Relaxed structures from a DFT study of randomly placed Zr atoms on Mo sites in Mo (Im-3m); 3.0 per 100 lattice sites

They can include metastable forms, forms that only their symmetry keeps from distorting, and reference structures, such as a clean host or a free molecule. Many lattices were held, and may come from another functional. Learned potentials proposed many of the starting structures, and made any amorphous part.

A periodic cell (194 Mo and 6 Zr atoms), relaxed in PBEsol with the lattice free:
200
Lattice="-3.1239 -6.2612 -12.5208 3.1363 -12.5146 6.2535 -14.1089 -1.5563 4.7038" pbc="T T T"
Mo -4.679 -7.827 -10.956
Mo -6.239 -9.385 -9.4
Mo -3.124 -9.39 -9.38
Mo -6.249 -6.256 -9.387
Mo -3.12 -6.258 -9.392
Mo -1.563 -14.083 -7.826
Mo -4.683 -10.954 -7.833
Mo -1.556 -10.954 -7.821
Mo -7.814 -10.944 -7.849
Mo -14.133 -7.795 -7.78
Mo -10.93 -7.807 -7.77
Mo -7.808 -7.815 -7.823
Mo -4.692 -7.826 -7.823
Mo -1.565 -7.819 -7.816
Mo -4.691 -4.695 -7.822
Mo 0.002 -18.763 -6.266
Mo -6.258 -15.646 -6.254
Mo -3.126 -15.646 -6.265
Mo -9.426 -12.539 -6.293
Mo -6.228 -12.544 -6.29
Mo -3.112 -12.518 -6.259
Mo -9.422 -9.358 -6.269
Mo -6.232 -9.356 -6.292
Mo -3.118 -9.391 -6.26
Mo -9.393 -6.256 -6.251
Mo -6.263 -6.251 -6.259
Mo -3.131 -6.262 -6.26
Mo -12.538 -12.519 -6.236
Mo -15.676 -9.377 -6.235
Mo -12.549 -9.394 -6.225
Mo -12.537 -6.271 -6.237
Mo -7.822 -17.185 -4.701
Mo -4.682 -17.202 -4.698
Mo -1.553 -17.211 -4.701
Mo -14.1 -14.076 -4.676
Mo -10.971 -14.079 -4.705
Mo -7.823 -14.093 -4.701
Mo -4.683 -14.084 -4.703
Mo -1.564 -14.082 -4.696
Mo -10.985 -10.952 -4.674
Mo -1.553 -10.951 -4.698
Mo -14.109 -10.949 -4.662
Zr -7.828 -10.949 -4.701
Mo -4.669 -10.946 -4.705
Mo -14.102 -7.828 -4.677
Mo -10.971 -7.824 -4.675
Mo -7.825 -7.802 -4.691
Mo -4.684 -7.813 -4.7
Mo -1.559 -7.819 -4.688
Mo -7.816 -4.691 -4.7
Mo -4.692 -4.694 -4.692
Mo -1.568 -4.694 -4.706
Mo -9.399 -15.635 -3.152
Mo -9.428 -18.73 -3.109
Mo -6.226 -18.733 -3.103
Mo -12.541 -15.638 -3.135
Mo -6.253 -15.638 -3.139
Mo -3.126 -15.641 -3.135
Mo -0.001 -15.644 -3.135
Mo -12.542 -12.516 -3.115
Mo -9.427 -12.53 -3.106
Mo -6.233 -12.541 -3.11
Mo -3.12 -12.514 -3.142
Mo -0.004 -12.519 -3.134
Mo -12.547 -9.389 -3.118
Mo -9.426 -9.354 -3.093
Mo -6.231 -9.359 -3.116
Mo -3.115 -9.388 -3.142
Mo 0.006 -9.399 -3.13
Mo -12.542 -6.261 -3.119
Mo -3.14 -6.261 -3.134
Mo -15.67 -6.247 -3.129
Mo -9.407 -6.241 -3.135
Mo -6.268 -6.249 -3.13
Mo -6.266 -3.136 -3.143
Mo -3.144 -3.129 -3.131
Mo -14.107 -17.201 -1.562
Mo -10.992 -17.221 -1.592
Mo -7.796 -17.219 -1.59
Mo -4.682 -17.209 -1.574
Mo -14.104 -14.077 -1.556
Mo -4.683 -14.085 -1.581
Mo -1.563 -14.078 -1.568
Mo -10.988 -14.043 -1.595
Mo -7.795 -14.049 -1.585
Mo -4.686 -10.952 -1.583
Mo -1.551 -10.954 -1.575
Mo -14.101 -10.948 -1.55
Mo -7.835 -10.941 -1.552
Mo -14.103 -7.817 -1.568
Mo -10.963 -7.814 -1.568
Mo -7.826 -7.818 -1.552
Mo -4.697 -7.819 -1.58
Mo -1.573 -7.834 -1.563
Mo -14.102 -4.688 -1.558
Mo -10.968 -4.685 -1.571
Mo -7.836 -4.698 -1.581
Mo -4.709 -4.687 -1.564
Mo -1.589 -4.698 -1.567
Mo -1.581 -1.558 -1.564
Mo -10.973 -10.935 -1.549
Mo -12.536 -18.777 0
Mo -6.242 -15.651 -0.01
Mo -3.114 -15.652 -0.006
Mo -12.559 -15.643 0.008
Zr -9.399 -15.637 -0.001
Mo 0.013 -15.646 -0.005
Mo -12.543 -12.505 0.006
Mo -9.412 -12.488 0.013
Mo -6.287 -12.533 -0.022
Mo -3.099 -12.539 -0.034
Mo 0.016 -12.516 -0.008
Mo -12.54 -9.383 0.001
Mo -9.417 -9.378 0.014
Mo -6.297 -9.354 -0.02
Mo -3.102 -9.355 -0.033
Mo 0.011 -9.393 -0.002
Mo -9.398 -6.271 -0.012
Mo -6.269 -6.254 -0.002
Mo -0.024 -6.286 0.029
Mo -12.536 -6.245 -0.007
Mo -3.141 -6.245 -0.002
Mo -9.438 -3.157 -0.04
Mo -6.237 -3.148 -0.039
Mo -3.13 -3.125 -0.001
Mo -0.034 -3.101 0.028
Mo -4.683 -14.094 1.548
Mo -10.943 -7.853 1.542
Mo -14.131 -7.842 1.543
Mo -14.147 -4.659 1.546
Mo -10.979 -4.696 1.514
Mo -7.796 -4.732 1.537
Zr -7.81 -1.535 1.545
Mo -10.994 -17.234 1.591
Mo -7.802 -17.233 1.588
Mo -7.81 -14.054 1.589
Mo -1.549 -14.085 1.556
Mo 1.57 -14.084 1.564
Mo -10.999 -14.05 1.594
Mo -10.977 -10.947 1.571
Mo -7.853 -10.94 1.573
Zr -4.695 -10.947 1.561
Mo -1.541 -10.947 1.562
Mo -7.828 -7.825 1.572
Mo -4.692 -7.802 1.558
Mo -1.554 -7.813 1.561
Mo -4.682 -4.692 1.558
Mo -1.566 -4.692 1.569
Mo -4.666 -1.562 1.56
Mo -12.545 -15.64 3.144
Mo -9.403 -15.638 3.147
Mo -6.26 -15.646 3.117
Mo -12.536 -12.519 3.131
Mo -9.413 -12.508 3.142
Mo -6.299 -12.543 3.141
Mo -3.104 -12.543 3.143
Mo 0.009 -12.515 3.123
Mo -12.548 -9.404 3.136
Mo -9.415 -9.393 3.132
Mo 0.016 -9.386 3.124
Zr -12.546 -6.259 3.139
Mo -9.385 -6.281 3.133
Mo -6.257 -6.26 3.118
Mo -0.002 -6.26 3.142
Mo -3.131 -6.245 3.118
Mo -6.219 -3.15 3.149
Mo -12.572 -3.102 3.142
Mo -6.295 -9.362 3.159
Mo -3.103 -9.358 3.157
Zr -9.425 -3.148 3.162
Mo -10.965 -14.079 4.707
Mo -7.837 -14.073 4.685
Mo -4.695 -14.08 4.663
Mo -1.561 -14.072 4.676
Mo -10.973 -10.956 4.697
Mo -7.839 -10.951 4.704
Mo -4.695 -10.938 4.706
Mo -1.557 -10.946 4.699
Mo 1.567 -10.947 4.69
Mo -10.941 -7.852 4.731
Mo -7.82 -7.832 4.696
Mo -4.696 -7.811 4.691
Mo -1.57 -7.822 4.69
Mo -7.809 -4.727 4.728
Mo -10.98 -4.693 4.77
Mo -6.296 -12.478 6.228
Mo -3.099 -12.479 6.235
Mo -9.423 -15.633 6.257
Mo -12.533 -12.511 6.262
Mo -9.413 -12.506 6.269
Mo 0.011 -12.511 6.253
Mo -12.54 -9.383 6.272
Mo -9.41 -9.38 6.26
Mo -6.272 -9.377 6.264
Mo -12.543 -6.249 6.288
Mo -10.987 -14.064 7.829
Mo -7.882 -14.036 7.799
Mo -10.969 -10.94 7.831
Mo -7.84 -10.929 7.82
Mo -9.424 -12.493 9.399

A periodic cell (194 Mo and 6 Zr atoms), relaxed in PBEsol with the lattice free:
200
Lattice="0.012 -6.2613 -12.5334 -12.528 -6.2523 3.1408 -6.2635 12.5156 -6.2574" pbc="T T T"
Mo -7.846 4.668 -17.254
Mo -12.521 3.129 -15.656
Mo -9.393 3.125 -15.662
Mo -6.254 3.115 -15.665
Zr -6.254 6.259 -15.657
Mo -17.186 -1.587 -14.114
Mo -14.075 -1.558 -14.084
Mo -10.961 -1.569 -14.092
Mo -7.843 -1.569 -14.091
Zr -4.687 -1.567 -14.097
Mo -17.19 1.594 -14.115
Mo -14.079 1.567 -14.09
Mo -10.952 1.563 -14.096
Mo -7.827 1.559 -14.102
Mo -4.686 1.579 -14.095
Mo -10.966 4.694 -14.089
Mo -7.852 4.666 -14.07
Mo -12.502 -6.257 -12.51
Mo -6.272 -3.159 -12.497
Mo -3.085 -3.162 -12.502
Mo -15.647 -3.121 -12.51
Mo -12.529 -3.133 -12.517
Mo -9.397 -3.129 -12.538
Mo -15.628 0.004 -12.526
Mo -12.512 -0.003 -12.522
Mo -9.396 0.009 -12.542
Mo -6.288 0.022 -12.507
Mo -3.096 0.026 -12.496
Mo -15.646 3.135 -12.522
Mo -12.516 3.13 -12.526
Mo -9.384 3.135 -12.548
Mo -6.261 3.129 -12.537
Mo -9.397 6.258 -12.521
Mo -6.258 6.259 -12.502
Mo -14.058 -7.82 -10.951
Mo -10.943 -7.834 -10.958
Mo -7.817 -7.83 -10.962
Mo -4.696 -7.82 -10.962
Mo -10.978 -4.724 -10.98
Mo -7.785 -4.724 -10.987
Mo -4.684 -4.701 -10.953
Mo -1.582 -4.667 -10.994
Mo -14.086 -1.562 -10.958
Mo -10.978 -1.535 -10.979
Mo -7.799 -1.546 -10.983
Mo -14.08 1.567 -10.962
Mo -10.96 1.574 -10.975
Mo -7.822 1.57 -10.995
Mo -4.686 1.57 -10.961
Mo -14.088 4.694 -10.955
Mo -10.952 4.694 -10.961
Mo -7.822 4.699 -10.969
Mo -14.087 -4.686 -10.947
Mo -17.192 -1.578 -10.922
Mo -4.676 -1.566 -10.936
Mo -17.19 1.602 -10.928
Mo -4.694 4.695 -10.947
Mo -7.827 7.823 -10.948
Mo -12.504 -9.381 -9.397
Mo -9.387 -9.397 -9.389
Mo -12.515 -6.263 -9.389
Mo -9.386 -6.29 -9.389
Mo -6.252 -6.266 -9.396
Mo -3.143 -6.258 -9.399
Mo -15.663 -3.112 -9.389
Mo -12.544 -3.125 -9.384
Zr -9.387 -3.147 -9.39
Mo -6.234 -3.142 -9.378
Mo -3.122 -3.126 -9.385
Mo -15.647 0.008 -9.396
Mo -12.532 0.014 -9.397
Mo -9.414 -0.016 -9.427
Mo -6.215 -0.028 -9.414
Mo -3.107 -0.004 -9.383
Mo -15.662 3.131 -9.403
Mo -12.546 3.135 -9.407
Mo -9.424 3.164 -9.442
Mo -6.22 3.158 -9.433
Mo -12.52 6.256 -9.386
Mo -9.394 6.279 -9.397
Mo -6.272 6.269 -9.388
Mo -6.272 9.389 -9.393
Mo -10.997 1.548 -7.86
Zr -7.794 1.55 -7.856
Mo -7.8 4.746 -7.856
Mo -14.073 -7.813 -7.815
Mo -10.95 -7.822 -7.823
Mo -7.825 -7.833 -7.83
Mo -14.095 -4.696 -7.821
Mo -10.982 -4.721 -7.792
Mo -7.792 -4.731 -7.8
Mo -4.687 -4.698 -7.827
Mo -1.585 -4.667 -7.804
Mo -14.1 -1.568 -7.829
Mo -10.99 -1.552 -7.792
Mo -7.794 -1.568 -7.792
Mo -4.673 -1.576 -7.818
Mo -1.554 -1.561 -7.827
Mo -17.23 1.57 -7.819
Mo -14.104 1.57 -7.844
Mo -4.658 1.56 -7.827
Mo -17.221 4.696 -7.818
Mo -14.102 4.705 -7.826
Mo -10.999 4.727 -7.846
Mo -4.682 4.693 -7.832
Mo -10.962 7.829 -7.824
Mo -7.836 7.843 -7.82
Mo -4.724 7.826 -7.827
Mo -12.518 -9.359 -6.258
Mo -9.389 -6.265 -6.251
Mo -6.263 -6.255 -6.265
Mo -12.513 -6.249 -6.263
Mo -15.64 -3.137 -6.258
Mo -6.247 -3.142 -6.251
Mo -3.119 -3.132 -6.265
Mo -15.689 -0.025 -6.285
Mo -12.512 -0.031 -6.286
Mo -3.114 -0.004 -6.257
Mo -3.109 3.117 -6.273
Mo -15.694 3.164 -6.285
Mo -12.527 3.159 -6.289
Mo -15.659 6.272 -6.253
Mo -12.535 6.277 -6.258
Mo -9.399 6.293 -6.259
Mo -6.266 6.276 -6.273
Mo -9.395 9.4 -6.256
Mo -6.274 9.387 -6.266
Mo -12.52 -3.135 -6.244
Mo -9.384 -3.144 -6.236
Mo -9.411 -0.04 -6.223
Mo -6.223 -0.038 -6.234
Zr -9.406 3.16 -6.234
Mo -6.205 3.159 -6.244
Mo -10.953 -7.808 -4.692
Mo -14.077 -4.696 -4.685
Mo -10.953 -4.69 -4.679
Mo -7.826 -4.695 -4.682
Mo -4.693 -4.694 -4.699
Mo -14.081 -1.583 -4.691
Mo -10.946 -1.577 -4.682
Mo -7.825 -1.579 -4.674
Mo -4.698 -1.563 -4.696
Mo -1.562 -1.564 -4.698
Mo -10.972 1.537 -4.658
Zr -14.107 1.569 -4.685
Mo -4.672 1.563 -4.692
Mo -17.234 4.708 -4.696
Mo -14.106 4.721 -4.688
Mo -10.991 4.734 -4.663
Mo -7.805 4.73 -4.665
Mo -4.685 4.694 -4.72
Mo -14.095 7.831 -4.688
Mo -10.962 7.839 -4.692
Mo -7.829 7.827 -4.69
Mo -4.705 7.819 -4.695
Mo -7.787 1.537 -4.644
Mo -3.097 3.1 -3.158
Mo -6.296 6.279 -3.161
Mo -12.521 -9.378 -3.12
Mo -12.518 -6.255 -3.131
Mo -9.385 -6.259 -3.124
Mo -12.521 -3.134 -3.117
Mo -9.391 -3.129 -3.118
Mo -6.261 -3.132 -3.127
Mo -3.128 -3.125 -3.132
Mo -15.685 -0.025 -3.101
Mo -12.493 -0.022 -3.096
Mo -9.38 -0.006 -3.106
Mo -6.26 -0.012 -3.117
Mo -3.13 -0.007 -3.131
Mo -9.397 3.128 -3.101
Mo -6.283 3.096 -3.139
Mo -15.694 3.164 -3.089
Mo -12.51 3.161 -3.092
Mo -15.654 6.271 -3.129
Mo -12.53 6.27 -3.126
Mo -9.41 6.264 -3.125
Mo -14.088 -4.688 -1.552
Mo -10.959 -4.69 -1.557
Mo -7.826 -4.689 -1.559
Mo -14.087 -1.567 -1.553
Mo -10.96 -1.558 -1.56
Mo -7.827 -1.564 -1.556
Mo -4.691 -1.571 -1.562
Mo -1.564 -1.559 -1.576
Mo -4.696 1.543 -1.557
Mo -7.834 1.56 -1.55
Mo -1.557 1.559 -1.574
Mo -14.097 1.568 -1.526
Mo -10.959 1.567 -1.547
Mo -12.525 -6.251 0
Mo -12.515 -3.123 0.01
Mo -9.39 -3.129 0.013
Mo -6.261 -3.125 0.003
Mo -15.627 0.035 -0.003
Mo -9.394 -0.004 0.007
Mo -6.267 -0.007 0.008
Mo -3.141 -0.006 -0.004
Mo -10.961 -4.689 1.562
Mo -12.529 -6.25 3.116

A periodic cell (194 Mo and 6 Zr atoms), relaxed in PBEsol with the lattice free:
200
Lattice="-0.0011 12.521 6.261 -0.0008 6.2606 -12.5221 -15.6658 0.0015 -0.0003" pbc="T T T"
Mo -12.536 6.263 -12.51
Mo -9.398 6.26 -12.509
Mo -14.102 7.825 -10.963
Mo -10.969 7.824 -10.953
Mo -7.835 7.827 -10.957
Mo -4.698 7.839 -10.946
Mo -1.566 7.829 -10.947
Mo -15.656 6.27 -9.392
Mo -12.529 6.262 -9.385
Mo -9.403 6.272 -9.395
Mo -6.278 6.274 -9.387
Mo -3.136 6.284 -9.392
Mo -12.534 9.389 -9.39
Mo -9.403 9.392 -9.386
Mo -6.267 9.395 -9.388
Mo -3.133 9.389 -9.384
Mo 0 9.384 -9.388
Mo -15.635 12.493 -9.364
Mo -12.524 12.51 -9.394
Mo -9.402 12.51 -9.393
Mo -3.162 12.491 -9.365
Mo -10.996 4.729 -7.858
Mo -7.817 4.736 -7.852
Mo -14.099 4.696 -7.824
Mo -4.718 4.737 -7.808
Mo -1.537 4.725 -7.81
Mo -14.097 7.827 -7.831
Mo -10.97 7.837 -7.83
Mo -7.837 7.841 -7.828
Mo -4.702 7.843 -7.824
Mo -1.564 7.833 -7.828
Mo -14.101 10.959 -7.835
Mo -10.97 10.954 -7.827
Mo -7.835 10.961 -7.839
Mo -4.698 10.962 -7.839
Mo -1.566 10.951 -7.818
Mo -14.091 14.088 -7.822
Mo -10.968 14.077 -7.821
Mo -7.839 14.09 -7.84
Mo -4.709 14.083 -7.844
Mo -1.564 14.083 -7.815
Mo -15.659 3.134 -6.261
Mo -12.551 3.141 -6.261
Zr -9.407 3.146 -6.259
Mo -6.262 3.136 -6.255
Mo -3.134 3.13 -6.263
Mo -12.544 6.269 -6.261
Mo -9.397 6.289 -6.261
Mo -6.255 6.263 -6.261
Mo -3.132 6.276 -6.262
Mo -0.007 6.257 -6.265
Mo -12.53 9.392 -6.262
Mo -9.399 9.401 -6.259
Mo -6.27 9.384 -6.264
Mo -3.136 9.398 -6.26
Mo -0.001 9.388 -6.264
Mo -12.537 12.522 -6.267
Mo -9.405 12.522 -6.273
Mo -6.261 12.526 -6.28
Mo -3.128 12.517 -6.264
Mo -3.138 15.647 -6.272
Mo -15.663 15.654 -6.261
Mo -12.532 15.652 -6.256
Mo -9.4 15.65 -6.257
Mo -6.274 15.662 -6.279
Mo -3.135 18.779 -6.261
Mo -0.004 12.523 -6.248
Mo -4.702 14.09 -4.758
Mo -14.099 4.701 -4.695
Mo -10.995 4.733 -4.669
Mo -7.815 4.727 -4.665
Mo -4.718 4.725 -4.712
Mo -1.537 4.731 -4.714
Mo -14.098 7.826 -4.697
Mo -10.968 7.841 -4.701
Mo -7.837 7.831 -4.693
Mo -4.701 7.826 -4.699
Mo -1.567 7.839 -4.704
Mo -7.866 10.934 -4.729
Mo -4.674 10.924 -4.726
Mo -1.557 10.948 -4.698
Mo -14.101 10.955 -4.702
Mo -10.978 10.958 -4.702
Mo -14.089 14.086 -4.695
Mo -10.976 14.085 -4.706
Mo -7.872 14.113 -4.735
Mo -1.529 14.059 -4.721
Mo -14.088 17.215 -4.692
Mo -10.968 17.215 -4.7
Mo -7.848 17.226 -4.7
Mo -1.539 17.245 -4.726
Mo -4.731 17.256 -4.725
Mo -15.644 3.132 -3.126
Mo -12.532 3.136 -3.123
Mo -9.408 3.137 -3.108
Mo -6.285 3.125 -3.12
Zr -3.13 3.135 -3.121
Mo -15.659 6.266 -3.146
Mo -12.532 6.26 -3.132
Mo -9.403 6.266 -3.122
Mo -6.275 6.256 -3.135
Mo -3.135 6.279 -3.14
Mo -15.664 9.39 -3.143
Mo -12.535 9.39 -3.141
Mo -9.41 9.385 -3.143
Mo -6.27 9.368 -3.127
Mo -3.127 9.385 -3.142
Mo -15.652 12.515 -3.126
Mo -12.532 12.525 -3.142
Mo -9.421 12.516 -3.15
Zr -6.273 12.516 -3.132
Mo -3.113 12.504 -3.132
Mo -15.644 15.657 -3.134
Mo -12.534 15.655 -3.136
Mo -9.412 15.658 -3.149
Mo -6.282 15.675 -3.14
Zr -3.126 15.66 -3.138
Mo -14.083 1.565 -1.572
Mo -7.853 1.566 -1.556
Mo -14.091 4.701 -1.564
Mo -10.97 4.696 -1.554
Mo -7.845 4.694 -1.554
Mo -14.091 7.83 -1.567
Mo -10.967 7.819 -1.575
Mo -7.84 7.814 -1.564
Mo -4.708 7.827 -1.573
Mo -1.564 7.836 -1.589
Mo -10.979 10.945 -1.587
Mo -14.108 10.954 -1.571
Mo -1.558 10.955 -1.575
Mo -14.098 14.085 -1.563
Mo -11.004 14.067 -1.598
Mo -7.847 14.087 -1.562
Mo -4.731 1.538 -1.532
Mo -1.534 1.538 -1.532
Mo -10.968 1.574 -1.548
Mo -4.727 4.725 -1.532
Mo -1.537 4.719 -1.54
Mo -7.856 10.916 -1.547
Mo -4.669 10.923 -1.537
Mo -4.691 14.089 -1.517
Mo -1.528 14.062 -1.549
Mo -6.264 0.006 0.003
Mo -15.661 3.121 0.011
Mo -12.533 3.129 0.005
Mo -9.402 3.127 0.01
Mo -6.272 3.133 0.012
Mo -3.132 3.123 0.026
Mo -15.638 6.23 -0.032
Mo -12.525 6.249 -0.001
Mo -9.4 6.25 0.004
Mo -3.162 6.237 -0.023
Mo -6.275 6.258 -0.005
Mo -15.648 9.422 -0.031
Mo -12.55 9.356 -0.03
Mo -9.37 9.357 -0.035
Mo -6.267 9.385 0.006
Mo -3.161 9.414 -0.032
Mo -12.573 12.539 -0.027
Mo -9.374 12.531 -0.024
Mo -6.244 12.523 0.02
Mo -3.125 12.517 0.006
Mo -0.016 12.535 0.002
Mo -14.094 4.688 1.563
Mo -10.968 4.687 1.569
Mo -7.835 4.693 1.563
Mo -4.705 4.691 1.573
Mo -1.566 4.673 1.576
Mo -14.082 7.819 1.57
Mo -10.966 7.801 1.568
Mo -7.836 7.818 1.564
Mo -4.721 7.822 1.558
Zr -1.565 7.819 1.562
Zr -10.965 10.945 1.563
Mo -7.817 10.948 1.577
Mo -14.112 10.963 1.568
Mo -4.702 10.953 1.573
Mo -1.571 10.967 1.562
Mo -14.106 14.098 1.564
Mo -10.995 14.077 1.596
Mo -7.814 14.069 1.605
Mo -4.719 14.062 1.562
Mo -1.541 14.067 1.55
Mo -6.278 6.261 3.123
Mo -6.269 9.39 3.127
Mo -6.269 12.516 3.133
Mo -3.136 12.512 3.132
Mo -0.001 12.523 3.132
Mo -15.645 9.416 3.155
Mo -12.551 9.36 3.157
Mo -9.374 9.359 3.157
Mo -3.161 9.411 3.152
Mo -12.558 12.547 3.157
Mo -9.378 12.541 3.168
Mo -4.695 10.941 4.688
Mo -14.112 10.952 4.702
Mo -10.972 10.958 4.712
Mo -7.827 10.958 4.705
Mo -1.566 10.952 4.692
Mo -0.006 12.518 6.261
